According to DFT-r2SCAN, an Ag2SiS3(100) slab [P21/c] (terminated by Ag over S) has an outer atoms move out from slab middle (Ag) of -1.12 Å.
According to DFT-r2SCAN, a theta-dinickel silicide(10-10) slab [P63/mmc] (terminated by a half-occupied layer of Ni over NiSi) has an outer atoms move out from slab middle (Ni) of -0.28 Å.
At the DFT-r2SCAN level, a platinum pyrophosphate(11-1) slab [P21/c] (terminated by O over O (out of 3 O), O, P, PO2, O, 2 O (out of 3 O) and O) shows an outer atoms move out from slab middle (O) of -0.37 Å.
At the r2SCAN+rVV10 level, a BaAuAs(10-10) slab [P63/mmc] (terminated by AuAs over 2 Ba) shows an outer atoms move out from slab middle (Au) of -0.16 Å and an outer atoms move out from slab middle (As) of -0.22 Å.
At the DFT-r2SCAN level, a Sc6N5(010) slab [C2/m] (terminated by a half-occupied layer of Sc2N over Sc2N2) shows an outer atoms move out from slab middle (Sc) of -0.18 Å and an outer atoms move out from slab middle (N) of -0.20 Å.
At the DFT-r2SCAN level, a clinopyroxene CaZnGe2O6(010) slab (terminated by 2 O over Ca) shows an outer atoms move out from slab middle (O) of -0.01 Å.
At the DFT-r2SCAN level, an osmium(10-10) slab [P63/mmc] (terminated by Os over Os) shows an outer atoms move out from slab middle (Os) of -0.12 Å.
At the DFT-r2SCAN level, a niobium diantimonide(20-1) slab [C2/m] (terminated by Sb over Sb and Nb) shows an outer atoms move out from slab middle (Sb) of -0.04 Å.